Computed values

## Sr5BaS2Se4 (#12)
PBEsol results
one-third of the trace of the high-frequency dielectric tensor: 5.260
polarization-averaged long-wavelength refractive index: 2.293

## CoCaOS (#36), shear strain of +4.5% between the [010] and [100] directions
SCAN+rVV10 results
net magnetization: 0.0 μ_B/atom